Computed values

| Compound | Symmetry | Theory | Result |
|---|---|---|---|
| NiSc6Se5 | C2/m | r2SCAN | optical absorption per unit volume of a small spherical particle in water between 400 and 700 nm 14 μm²/μm³; optical absorption per unit volume of a small spherical particle in water between 700 and 1350 nm 8.9 μm²/μm³ |
| trigonal Rh3Y2Zr | P-3m1 | r2SCAN | average volume per atom 19.2 Å³ per atom |
| monoclinic AuLaSnTe3 | P2_1/m | r2SCAN+rVV10 | occupation n_5d per La atom 2.0; occupation n_4f per La atom 0.2; barycentre of the filled part of the La 4f band referenced to the valence band edge Ev -1.71 eV; occupation n_5d per Au atom 9.7; barycentre of the filled part of the Au 5d band referenced to the valence band edge Ev -4.38 eV; occupation n_5s per Sn atom 1.9 |
| monoclinic AuNpO8Te2 | C2/m | r2SCAN+rVV10 | theoretical smallest same-k valence-to-conduction gap with SOC 0.22 eV |
| triclinic BrIPdSe | P-1 | r2SCAN+rVV10 | formation energy per atom -0.27 eV per atom |
| trigonal Ga2I8InRb | P-3 | r2SCAN+rVV10 | shortest Ga–I bond length 2.55 Å; shortest In–I bond length 3.40 Å; shortest Rb–I bond length 4.24 Å |
| monoclinic PaTe3Tl2 | C2/m | r2SCAN+rVV10 | E_hull 0.0 meV atom⁻¹; cohesive energy of the solid 3.92 eV per atom; density 7.82 g/cm^3 |
| trigonal Cl6MnNaRb | P312 | r2SCAN+U+rVV10 | saturation magnetic polarisation Js 0.13 T |
| tetragonal FeGe3Ni12 | P4/mmm | r2SCAN | magnetic moment 0.41 μB/atom |
| hexagonal CuZnZr | P6_3/mmc | r2SCAN | real part ε1 of the complex permittivity for 633 nm light -9.2; imaginary permittivity ε″ at 633 nm 36 |
| orthorhombic Ag2Cl5Rb3 | Immm | r2SCAN+rVV10 | average partial charge on rubidium by Bader partitioning 0.85 e; average partial charge on silver by Bader partitioning 0.58 e; average partial charge on chlorine by Bader partitioning -0.74 e |
| tetragonal Ba2Ge4RhZn3 | P-4m2 | r2SCAN | occupation n_4s per Ge atom 1.7; band center ε_4s − EF of occupied Ge states -8.42 eV; occupation n_4p per Ge atom 3.5; band center ε_4p − EF of occupied Ge states -2.72 eV |
| orthorhombic CuLiNpS3 | Cmcm | r2SCAN | barycentre of the filled part of the S 3p band referenced to the valence band edge Ev -2.73 eV |
| monoclinic IrRh5V6 | C2/m | r2SCAN | maximum ρλ over the transport axes 34.9 ×10⁻¹⁶ Ω m²; current spin polarization 1 % |
| orthorhombic BrCs2CuI3 | Immm | HSE06 | theoretical energy gap for one spin direction 3.37 eV |
| Tb2FeGa8 | P4/mmm | r2SCAN | largest local spin moment inside an atomic sphere, neglecting 4f moments 2.05 μB |